Computed values

Task: estimate the transition-state theory on optB88-vdW//r2SCAN+rVV10 result for the reaction O-H* + Ru(PhEt)(Et-chd) → O-Ru(PhEt)(Et-chd·H)* (Ru(PhEt)(Et-chd) = (1-ethyl-1,4-cyclohexadiene)(ethylbenzene)ruthenium) at a full inhibitor layer of trimethoxy(propyl)silane (bound by Si(nPr)(OMe)3 + H* → SiC5H13O2* + CH4O; 2.8 per nm²), less one molecule per cell, on OH-terminated amorphous SiO2 (4.1 OH nm⁻²) (1.45 nm² cell, gas at 10 Pa) (remark: not checked against measurements; from a constrained structure, not a true saddle; one patch of a glass that a learned potential made; the product can fall back, so it assumes a further step that takes 1 s; the slab has a lower form; with estimated vibrations).
Answer: base-10 logarithm of the per-site net rate in s⁻¹ at 150 °C, assuming no competing reactions -14.5, base-10 logarithm of the per-site net rate in s⁻¹ at 250 °C, assuming no competing reactions -13.6 and base-10 logarithm of the per-site net rate in s⁻¹ at 350 °C, assuming no competing reactions -14.0